Calculated properties

crystal; symmetry; case; method; result
cubic NiSi₆₄; P-43m, No. 215; electrons; HSE06 with spin–orbit coupling; "maximum power factor divided by relaxation time at room temperature with a Seebeck coefficient magnitude of at least 100 μV/K 7.8 ×10¹⁰ W/(m K² s); maximum power factor divided by relaxation time at 600 K with a Seebeck coefficient magnitude of at least 100 μV/K 26 ×10¹⁰ W/(m K² s)"
tetragonal Sr₃Cu₂Sc₂O₅S₂; I4/mmm, No. 139; electrons; HSE06 with spin–orbit coupling; maximum power factor divided by relaxation time at 900 K with a Seebeck coefficient magnitude of at least 100 μV/K 10 ×10¹⁰ W/(m K² s)